First-principles data

ordered Mg0.5Cd0.5Te0.75Se0.25 (#5), Co_Mg by r²SCAN+rVV10 with HSE06 band edges → transition level above valence band (+1/0) 0.05 eV, transition level below conduction band (+1/0) 2.27 eV, transition level above valence band (0/-1) 1.97 eV, transition level below conduction band (0/-1) 0.35 eV
CdBeTe2 (#122), Cd_Te by HSE06 → transition level above valence band (+2/+1) 1.09 eV, transition level below conduction band (+2/+1) 1.64 eV, transition level above valence band (+1/0) 1.19 eV, transition level below conduction band (+1/0) 1.54 eV, transition level above valence band (0/-1) 1.80 eV, transition level below conduction band (0/-1) 0.93 eV
CdZnS2 (Pna21), interstitial H by r²SCAN with HSE06 band edges → transition level above valence band (+1/-1) 2.10 eV, transition level below conduction band (+1/-1) 0.59 eV
AgHg2AlS4 (#121), Hg_Ag by r²SCAN with HSE06 band edges → transition level above valence band (+1/0) 1.56 eV, transition level below conduction band (+1/0) 0.01 eV
CuPdSbS3 (#19), F_S, site at 0.22 0.13 0.91, multiplicity 4, Wyckoff letter a by HSE06 → transition level above valence band (+1/0) 0.77 eV, transition level below conduction band (+1/0) 0.58 eV, transition level above valence band (0/-1) 0.91 eV, transition level below conduction band (0/-1) 0.43 eV
gold(III) oxide (#43), Au_i by HSE06 → transition level above valence band (+2/+1) 0.38 eV, transition level below conduction band (+2/+1) 2.14 eV
InGa2As3 (#9), As_Ga, site at 0.0 0.42 -0.0, multiplicity 4, Wyckoff letter a by HSE06 → transition level above valence band (+2/+1) 0.58 eV, transition level below conduction band (+2/+1) 0.42 eV, transition level above valence band (+1/0) 0.93 eV, transition level below conduction band (+1/0) 0.08 eV
cesium hexachlorogermanate (#225), As_Ge by HSE06 → transition level above valence band (+1/0) 1.48 eV, transition level below conduction band (+1/0) 1.98 eV, transition level above valence band (0/-1) 2.32 eV, transition level below conduction band (0/-1) 1.15 eV
BS2 (P21/c), P on S's site, site 4e at 0.39 0.74 0.78 by HSE06 → transition level above valence band (+1/0) 0.50 eV, transition level below conduction band (+1/0) 2.77 eV, transition level above valence band (0/-1) 2.07 eV, transition level below conduction band (0/-1) 1.20 eV
Sr2InTaO6 (#87), Va_Sr by r²SCAN with HSE06 band edges (remark: The perfect crystal gains by a distortion that a defect or a carrier set off in another calculation, so it is probably unstable at 0 K, and these numbers are for the undistorted form) → transition level above valence band (+3/+2) 0.77 eV, transition level below conduction band (+3/+2) 5.13 eV, transition level above valence band (+2/-1) 0.88 eV, transition level below conduction band (+2/-1) 5.02 eV, transition level above valence band (-1/-2) 1.27 eV, transition level below conduction band (-1/-2) 4.63 eV
Li2PdO2 (#71), Mg_Li by r²SCAN with HSE06 band edges (remark: further charges may be stable) → transition level above valence band (+1/0) 2.12 eV, transition level below conduction band (+1/0) 1.08 eV
arsenic pentoxide (#19), Li_i by HSE06 (remark: further charges may be stable) → transition level above valence band (+1/0) 3.70 eV, transition level below conduction band (+1/0) 0.07 eV